crystal & symmetry & system & functional & remark & computed electronic band gap [eV] & experiment \\
\hline
Ba2BO3Br & P321 & - & AM05 & - & 3.10 & - \\
SrZnGeSe4 & Ama2, no. 40 & - & DFT (LDA) & - & 1.39 & - \\
Ag2ZnSiSSe3 & Cm, no. 8 & Cm-ordered, unlike-pair fraction 50% & DFT-HSE06 & - & 1.93 & - \\
ordered MgGe0.5Sn1.5O3 & Cm, no. 8 & - & DFT-HSE06 & - & 2.10 & - \\
NaGeO & I4/mmm, no. 139 & - & DFT-HSE06 & - & 0.00 & - \\
BaPtS3 & P63/mmc & - & DFT-PBEsol & - & 0.53 & - \\
Y4Hf3Ge3O18 & Cm & - & r2SCAN0 & - & 6.59 & - \\
MnFe3Co3Pt & P4mm, no. 99 & biaxial ε∥ = -1%, (001) plane & DFT (LDA) & not the ground state; doubtful & 0.00 & - \\
C6H10N2O4 & Ibam, no. 72 & pressurized to 2 GPa & r2SCAN+D3(BJ) & - & 1.57 & - \\
MnNiSn4 & P4/mmm & - & DFT (LDA) & not the ground state & 0.00 & - \\
TiV3Sn2Ge2 & P3m1, no. 156 & - & DFT-PBEsol & - & 0.00 & - \\
La4RhLi3 & Pmm2, no. 25 & - & DFT-r2SCAN & - & 0.00 & - \\
SrTa2As2O11 & Cm, no. 8 & lattice parameters set to SrTa2V2O11 values & rSCAN & - & 3.07 & - \\
TiAu2 & I4/mmm & - & SOGGA & - & 0.00 & - \\
Cs3NbO4 & Imm2, no. 44 & biaxial ε∥ = +1.5%, (001) plane & vdW-DF3-opt2 & - & 3.19 & - \\
Co2Pt4AuCu & P4mm, no. 99 & +3% biaxial strain in (110), no Poisson relaxation & DFT-HSE06 & - & 0.00 & - \\
Cr2Ru3Sn & P4/mmm & on the lattice of Cr2Ru3Al & BEEF-vdW & - & 0.00 & - \\
CuAgSi4Sb6 & Cm, no. 8 & - & DFT-HSE06 & - & 0.00 & - \\
RhCd3Cu4 & I4/mmm & - & DFT-HSE06 & - & 0.00 & - \\
C2N4O4Se3 & C2/c, no. 15 & - & DFT (LDA) & - & 1.12 & - \\
Sr3Mo2Se7 & I4/mmm, no. 139 & - & DFT-HSE06 & - & 0.00 & - \\
Ca2ZnO3 & P-3m1, no. 164 & - & evGW0@r2SCAN & - & 5.33 & - \\
Y3ScO6 & R-3, no. 148 & - & DD-r2SCANH & - & 7.16 & - \\
C6H20Cl2N2O10 & C2/c, no. 15 & - & HSE06+D3(BJ) & - & 7.60 & - \\
Ga4NP2As & Cm & +3% uniaxial strain along [001] & HSE12 & - & 0.48 & - \\
CoPt & P-3m1, no. 164 & - & PBEsol+DMFT & - & 0.00 & CoPt (phase not stated): band gap = 0 eV (metallic, no gap) \\
ordered RbO4I0.5Br0.5 & I-4m2, no. 119 & - & DFT-HSE06 & - & 4.70 & - \\
α-TeO2 & P41212 & -2% uniaxial strain along [001] & DFT-HSE06 & - & 4.14 & unstrained TeO2 (α, P41212): optical gap = 3.75 eV \\
Sc2CF2 & R-3m, no. 166 & - & HSE06+D3(BJ) & - & 1.84 & - \\
ordered ZrMo1.5W0.5O8 & P1, no. 1 & biaxial ε∥ = -1%, (001) plane & DFT-HSE06 & - & 4.43 & - \\
ordered In0.25Al0.75P0.625As0.375 & P3m1, no. 156 & - & M06-SX & - & 1.59 & - \\
Zr2Hf2PtSe10 & P3m1, no. 156 & -1.5% strain applied along the [11-20] axis & r2SCAN+rVV10 & - & 0.33 & - \\